DFT results

compound, symmetry, case, theory, mean density of states in a window of roughly ±0.4 eV centred on EF [states/eV per atom], maximum local spin moment [μ_B]
PtCo2Mo, "I4/mmm, tetragonal", at 2.5 GPa, DFT-LDA, 1.239, 0.542